First-principles data

Within HSE06, C on N's site in wurtzite AlN (space group P63mc) (charge +2, spin 1/2, about Cs symmetry, nucleus: Al with 4 N at 1.86 to 2.01 Å, 3.02 Å from the atom with the most spin, mean of 2 alike) (remark: this charge is never the stable one; the ground state is unsure) is found to have a quadrupole coupling eQVzz/h of ²⁷Al of 10.5 MHz, a field-gradient asymmetry η of 0.40, a net spin on the atom (in its Voronoi cell) of 0.013 electrons, a net s spin on the atom (in its PAW sphere) of 0.003 electrons, a net p spin on the atom (in its PAW sphere) of 0.006 electrons and a net d spin on the atom (in its PAW sphere) of 0.002 electrons.
C on Al's site next to interstitial H in α-Al2O3 (space group R-3c) (charge -1, spin 1/2, about C1 symmetry, nucleus: Al with 6 O at 1.83 to 2.02 Å, 2.94 Å from the atom with the most spin) was studied in r2SCAN on HSE06 geometries (remark: this charge is never the stable one), where its quadrupole coupling eQVzz/h of ²⁷Al equals 7.88 MHz and its net spin on the atom (in its Voronoi cell) equals 0.002 electrons.